Calculations on hexagonal HfFeGe (P-62m, hexagonal) (under biaxial strain of -2% in the (10-10) plane) with DFT-PBEsol yield a density of electronic states g(E) within roughly 0.2 eV on either side of the Fermi level of 0.554 states/eV per atom and a mean in-plane stress σ_∥ (positive = tensile) of -6.672 GPa.
With PBE+D3(BJ), we obtain for rhombohedral AgGaSeTe (R3m, rhombohedral) (at the lattice parameters of InGaSeTe) a density of electronic states g(E) within roughly 0.2 eV on either side of the Fermi level of 0.797 states/eV per atom and a Fermi velocity averaged over the Fermi surface of 3.875 10⁵ m/s.
With SCAN, we obtain for Ir2Pd (I4/mmm) a density of electronic states g(E) within roughly 0.2 eV on either side of the Fermi level of 1.091 states/eV per atom.
With DFT-r2SCAN, we obtain for hexagonal ZrTi5 (P-6m2, hexagonal) (at p = 20 GPa) a density of electronic states g(E) within roughly 0.2 eV on either side of the Fermi level of 0.763 states/eV per atom.
Calculations on Hg6Sb3As (R-3m) with DFT (LDA) (remark: doubtful) yield a density of electronic states g(E) within roughly 0.2 eV on either side of the Fermi level of 0.504 states/eV per atom.
With DFT-PBEsol, we obtain for monoclinic ZrTiGeSi3 (C2, monoclinic) (under biaxial strain of +1% in the (001) plane) a density of electronic states g(E) within roughly 0.2 eV on either side of the Fermi level of 0.343 states/eV per atom.
Calculations on Au with PW91 yield a density of electronic states g(E) within roughly 0.2 eV on either side of the Fermi level of 0.290 states/eV per atom and a Fermi velocity averaged over the Fermi surface of 13.31 10⁵ m/s.
With PW91, we obtain for monoclinic Ta2TiVC4 (C2/m, monoclinic) a density of electronic states g(E) within roughly 0.2 eV on either side of the Fermi level of 0.416 states/eV per atom.